First-principles data

AlW4S8 (F-43m) by r²SCAN => 400–700 nm absorption cross section per volume of a sphere in water in the small-particle limit 5.6 μm²/μm³, 700–1350 nm absorption cross section per volume of a sphere in water in the small-particle limit 0.63 μm²/μm³
ordered Mg0.5Zn2.5Au2 (C2/m) by r²SCAN => 400–700 nm absorption cross section per volume of a sphere in water in the small-particle limit 10 μm²/μm³, 700–1350 nm absorption cross section per volume of a sphere in water in the small-particle limit 2.2 μm²/μm³
ScNi2Al3 (P6/mmm) by r²SCAN => 400–700 nm absorption cross section per volume of a sphere in water in the small-particle limit 19 μm²/μm³, 700–1350 nm absorption cross section per volume of a sphere in water in the small-particle limit 7.3 μm²/μm³
Hf5Ga2Bi (I4/mcm) by r²SCAN => 400–700 nm absorption cross section per volume of a sphere in water in the small-particle limit 15 μm²/μm³, 700–1350 nm absorption cross section per volume of a sphere in water in the small-particle limit 7.3 μm²/μm³
Y4CNS2 (P2/m) by r²SCAN => 400–700 nm absorption cross section per volume of a sphere in water in the small-particle limit 11 μm²/μm³, 700–1350 nm absorption cross section per volume of a sphere in water in the small-particle limit 20 μm²/μm³
In2Ga4Al (Cmmm) by r²SCAN => 400–700 nm absorption cross section per volume of a sphere in water in the small-particle limit 2.3 μm²/μm³, 700–1350 nm absorption cross section per volume of a sphere in water in the small-particle limit 0.65 μm²/μm³
RhIrPt2 (P4/nmm) by r²SCAN => 400–700 nm absorption cross section per volume of a sphere in water in the small-particle limit 7.9 μm²/μm³, 700–1350 nm absorption cross section per volume of a sphere in water in the small-particle limit 1.5 μm²/μm³
TbCuSi (P6_3/mmc) by r²SCAN => 400–700 nm absorption cross section per volume of a sphere in water in the small-particle limit 22 μm²/μm³, 700–1350 nm absorption cross section per volume of a sphere in water in the small-particle limit 4.7 μm²/μm³
ordered Zr2.5Ti0.5In2 (P4/mmm) by r²SCAN => 400–700 nm absorption cross section per volume of a sphere in water in the small-particle limit 14 μm²/μm³, 700–1350 nm absorption cross section per volume of a sphere in water in the small-particle limit 6.0 μm²/μm³
Ca2Rh5ZnB2 (P4/mbm) by r²SCAN => 400–700 nm absorption cross section per volume of a sphere in water in the small-particle limit 20 μm²/μm³, 700–1350 nm absorption cross section per volume of a sphere in water in the small-particle limit 6.6 μm²/μm³
BaPd2Si4 (I4/mmm) by r²SCAN => 400–700 nm absorption cross section per volume of a sphere in water in the small-particle limit 26 μm²/μm³, 700–1350 nm absorption cross section per volume of a sphere in water in the small-particle limit 5.1 μm²/μm³
NaCl-type ThAs by r2SCAN+rVV10 => 400–700 nm absorption cross section per volume of a sphere in water in the small-particle limit 11 μm²/μm³, 700–1350 nm absorption cross section per volume of a sphere in water in the small-particle limit 20 μm²/μm³
MgHf2Zn6 (P6/mmm) by r²SCAN => 400–700 nm absorption cross section per volume of a sphere in water in the small-particle limit 16 μm²/μm³, 700–1350 nm absorption cross section per volume of a sphere in water in the small-particle limit 4.8 μm²/μm³
Ca2PdSn2 (P4/mbm) by r²SCAN => 400–700 nm absorption cross section per volume of a sphere in water in the small-particle limit 21 μm²/μm³, 700–1350 nm absorption cross section per volume of a sphere in water in the small-particle limit 3.1 μm²/μm³
La3Ag4Sn2Ge2 (Immm) by r²SCAN => 400–700 nm absorption cross section per volume of a sphere in water in the small-particle limit 13 μm²/μm³, 700–1350 nm absorption cross section per volume of a sphere in water in the small-particle limit 4.7 μm²/μm³
SrSn8 (I4/mmm) by r²SCAN => 400–700 nm absorption cross section per volume of a sphere in water in the small-particle limit 6.8 μm²/μm³, 700–1350 nm absorption cross section per volume of a sphere in water in the small-particle limit 2.4 μm²/μm³
KTiS2 (R-3m) by r²SCAN => 400–700 nm absorption cross section per volume of a sphere in water in the small-particle limit 3.3 μm²/μm³, 700–1350 nm absorption cross section per volume of a sphere in water in the small-particle limit 11 μm²/μm³
ordered Hf0.5Zr0.5Ru (P4/mmm) by r²SCAN => 400–700 nm absorption cross section per volume of a sphere in water in the small-particle limit 10 μm²/μm³, 700–1350 nm absorption cross section per volume of a sphere in water in the small-particle limit 4.7 μm²/μm³
Ca3InAl (Cmcm) by r²SCAN => 400–700 nm absorption cross section per volume of a sphere in water in the small-particle limit 32 μm²/μm³, 700–1350 nm absorption cross section per volume of a sphere in water in the small-particle limit 6.3 μm²/μm³
Zr5Ga3S (P6_3/mcm) by r²SCAN => 400–700 nm absorption cross section per volume of a sphere in water in the small-particle limit 15 μm²/μm³, 700–1350 nm absorption cross section per volume of a sphere in water in the small-particle limit 4.8 μm²/μm³
Mg2Rh5SnSi2 (P4/mbm) by r²SCAN => 400–700 nm absorption cross section per volume of a sphere in water in the small-particle limit 19 μm²/μm³, 700–1350 nm absorption cross section per volume of a sphere in water in the small-particle limit 5.3 μm²/μm³
Y5MgRh4 (P4/mmm) by r²SCAN => 400–700 nm absorption cross section per volume of a sphere in water in the small-particle limit 24 μm²/μm³, 700–1350 nm absorption cross section per volume of a sphere in water in the small-particle limit 6.9 μm²/μm³
Ca2Rh4ZnGe3 (P-4m2) by r²SCAN => 400–700 nm absorption cross section per volume of a sphere in water in the small-particle limit 22 μm²/μm³, 700–1350 nm absorption cross section per volume of a sphere in water in the small-particle limit 5.2 μm²/μm³
PrMo6S8 (R-3) by r²SCAN => 400–700 nm absorption cross section per volume of a sphere in water in the small-particle limit 7.5 μm²/μm³, 700–1350 nm absorption cross section per volume of a sphere in water in the small-particle limit 1.2 μm²/μm³
Ti3TcRh2 (P4/mmm) by r²SCAN => 400–700 nm absorption cross section per volume of a sphere in water in the small-particle limit 8.7 μm²/μm³, 700–1350 nm absorption cross section per volume of a sphere in water in the small-particle limit 4.2 μm²/μm³
ordered Hf0.5Ti0.5P (P-3m1) by r²SCAN => 400–700 nm absorption cross section per volume of a sphere in water in the small-particle limit 16 μm²/μm³, 700–1350 nm absorption cross section per volume of a sphere in water in the small-particle limit 5.1 μm²/μm³
ordered Hf0.75Zr0.25As0.5P0.5 (P3m1) by r²SCAN => 400–700 nm absorption cross section per volume of a sphere in water in the small-particle limit 16 μm²/μm³, 700–1350 nm absorption cross section per volume of a sphere in water in the small-particle limit 5.3 μm²/μm³
HfZr2NiAu2Al3 (Amm2) by r²SCAN => 400–700 nm absorption cross section per volume of a sphere in water in the small-particle limit 14 μm²/μm³, 700–1350 nm absorption cross section per volume of a sphere in water in the small-particle limit 4.8 μm²/μm³
Nb12Au3Al (Pmmm) by r²SCAN => 400–700 nm absorption cross section per volume of a sphere in water in the small-particle limit 11 μm²/μm³, 700–1350 nm absorption cross section per volume of a sphere in water in the small-particle limit 3.2 μm²/μm³
SrLaMg2 (P4/mmm) by r²SCAN => 400–700 nm absorption cross section per volume of a sphere in water in the small-particle limit 27 μm²/μm³, 700–1350 nm absorption cross section per volume of a sphere in water in the small-particle limit 7.2 μm²/μm³
Ba5SnI4 (I4/m) by r2SCAN+rVV10 => 400–700 nm absorption cross section per volume of a sphere in water in the small-particle limit 23 μm²/μm³, 700–1350 nm absorption cross section per volume of a sphere in water in the small-particle limit 17 μm²/μm³
La3Pt4Al7 (C2/m) by r²SCAN => 400–700 nm absorption cross section per volume of a sphere in water in the small-particle limit 19 μm²/μm³, 700–1350 nm absorption cross section per volume of a sphere in water in the small-particle limit 4.3 μm²/μm³